Computed values

[DFT-r2SCAN] GaP (F-43m) with C on 3.12% of the Ga sites (7.7×10²⁰ cm⁻³), periodic array of neutral dopants, at the undoped r2SCAN lattice, site symmetry -43m (remark: not checked against measurements): average C nearest-neighbor distance = 2.035 Å, C off-centering distance = 0.00 Å, average first-nearest-neighbor (1NN) distance at the host site prior to substitution = 2.361 Å